HSE06 (partly with r²SCAN force constants) + T-matrix and Boltzmann transport run on 3C-SiC in F-43m, substitutional As on the Si site, defect charge +1, conc. 1E20 cm-3, temp. 300 K, relaxation-time approx., w/o free-carrier scattering (remark: the same calculation in r2SCAN missed its lab check on dopants that give free carriers; the defect's scattering is probably a little low; may not be converged in the phonon mesh) finished: 50% accumulation frequency of the lattice thermal conductivity = 3.1 THz, Λ_ph at 50% cumulative κ_ph = 970 nm